compound	case	method	remark	result
gaseous TaCl5(C2H4)⁺	doublet, rearranged, cation of: pentachloro(ethylene)tantalum	ωB97X-D3(BJ)	-	zero-point energy 1.625 eV
gaseous BeI2	name: beryllium diiodide	ωB97X-D3(BJ)	-	zero-point energy 0.089 eV
gaseous AlCl3(PH3)⁻	doublet, anion of: trichloro(phosphine)aluminium	ωB97X-D3(BJ)	-	zero-point energy 0.764 eV; min. harmonic vib. freq. 64 cm-1; highest harmonic frequency ω_max 2454 cm-1
gaseous ReO3Cl	name: chlorotrioxorhenium	ωB97X-D3(BJ)	-	zero-point energy 0.315 eV; min. harmonic vib. freq. 198 cm-1; highest harmonic frequency ω_max 1104 cm-1
gaseous AlBr3(NCMe)⁺	doublet, cation of: (acetonitrile)tribromoaluminium	ωB97X-D3(BJ)	-	zero-point energy 1.396 eV
gaseous OsCl	name: osmium monochloride	ωB97X-D3(BJ)	-	zero-point energy 0.026 eV; harmonic vibrational frequency 420 cm-1
gaseous TaCpCl4⁻	doublet, anion of: tetrachloro(cyclopentadienyl)tantalum	ωB97X-D3(BJ)	-	zero-point energy 2.458 eV
gaseous Hf(NEtMe)⁺	singlet, cation of: (ethylmethylamido)hafnium	ωB97X-D3(BJ)	-	zero-point energy 3.011 eV
gaseous Hf(NH2)(NMe2)2⁻	singlet, anion of: amidobis(dimethylamido)hafnium	ωB97X-D3(BJ)	-	zero-point energy 5.011 eV
gaseous NiBr⁺	triplet, cation of: nickel monobromide	ωB97X-D3(BJ)	a ground state's spin is unsure	zero-point energy 0.021 eV; harmonic vibrational frequency 341 cm-1
gaseous V(SH)2⁻	quintet, anion of: bis(sulfanyl)vanadium	ωB97X-D3(BJ)	-	zero-point energy 0.448 eV; min. harmonic vib. freq. 44 cm-1; highest harmonic frequency ω_max 2700 cm-1
gaseous TiF4(CO)⁻	doublet, anion of: carbonyltetrafluorotitanium	ωB97X-D3(BJ)	-	zero-point energy 0.367 eV; highest harmonic frequency ω_max 2225 cm-1
gaseous V(SiH3)Cl3	name: trichloro(silyl)vanadium	ωB97X-D3(BJ)	-	zero-point energy 0.796 eV; min. harmonic vib. freq. 44 cm-1; highest harmonic frequency ω_max 2278 cm-1
gaseous ZnEt2(NHMe2)⁺	doublet, cation of: (dimethylamine)diethylzinc	ωB97X-D3(BJ)	-	zero-point energy 6.104 eV
gaseous MeCpH⁺	doublet, cation of: 1-methylcyclopentadiene	ωB97X-D3(BJ)	-	zero-point energy 3.285 eV
gaseous RhH(CO)2⁻	doublet, anion of: dicarbonylhydridorhodium	ωB97X-D3(BJ)	-	zero-point energy 0.566 eV; min. harmonic vib. freq. 73 cm-1; highest harmonic frequency ω_max 2023 cm-1
gaseous La(SH)3⁺	doublet, cation of: tris(sulfanyl)lanthanum	ωB97X-D3(BJ)	-	zero-point energy 0.716 eV; min. harmonic vib. freq. 64 cm-1; highest harmonic frequency ω_max 2744 cm-1
gaseous MgH(OiPr)	name: hydrido(isopropoxo)magnesium	ωB97X-D3(BJ)	-	zero-point energy 2.814 eV
gaseous Si(nBu)Cl3	name: butyltrichlorosilane	ωB97X-D3(BJ)	-	zero-point energy 3.525 eV
gaseous Mo(CO)5(N2)	name: pentacarbonyl(dinitrogen)molybdenum	ωB97X-D3(BJ)	-	zero-point energy 1.361 eV
gaseous B(CH2SiMe3)Cl2	name: dichloro(trimethylsilylmethyl)borane	ωB97X-D3(BJ)	-	zero-point energy 3.983 eV
gaseous YCl2(OiPr)⁻	doublet, anion of: dichloro(isopropoxo)yttrium	ωB97X-D3(BJ)	-	zero-point energy 2.708 eV
gaseous MoO(NMe2)	name: (dimethylamido)oxomolybdenum	ωB97X-D3(BJ)	-	zero-point energy 2.312 eV
gaseous IrOBr2	name: dibromooxoiridium	ωB97X-D3(BJ)	-	zero-point energy 0.127 eV
gaseous GeH3(iBu)⁺	doublet, cation of: isobutylgermane	ωB97X-D3(BJ)	-	zero-point energy 3.890 eV
gaseous TeOF4⁺	doublet, cation of: tetrafluorooxotellurium	ωB97X-D3(BJ)	-	zero-point energy 0.335 eV; min. harmonic vib. freq. 92 cm-1; highest harmonic frequency ω_max 800 cm-1
gaseous SiCl3(NiPr2)⁺	doublet, cation of: trichloro(diisopropylamino)silane	ωB97X-D3(BJ)	-	zero-point energy 5.523 eV
gaseous SbH2(SH)⁺	doublet, cation of: dihydrido(sulfanyl)antimony	ωB97X-D3(BJ)	-	zero-point energy 0.630 eV; min. harmonic vib. freq. 303 cm-1; highest harmonic frequency ω_max 2718 cm-1
gaseous Ge(NMe2)⁻	triplet, anion of: (dimethylamido)germanium	ωB97X-D3(BJ)	a ground state's spin is unsure	zero-point energy 2.187 eV
gaseous InMe(NEt2)⁻	singlet, anion of: (diethylamido)(methyl)indium	ωB97X-D3(BJ)	-	zero-point energy 4.660 eV
gaseous SiI(OMe)⁻	doublet, anion of: iodo(methoxo)silicon	ωB97X-D3(BJ)	-	zero-point energy 1.160 eV; min. harmonic vib. freq. 93 cm-1; highest harmonic frequency ω_max 3073 cm-1
gaseous MgCp(NHMe)	name: (cyclopentadienyl)(methylamido)magnesium	ωB97X-D3(BJ)	-	zero-point energy 3.748 eV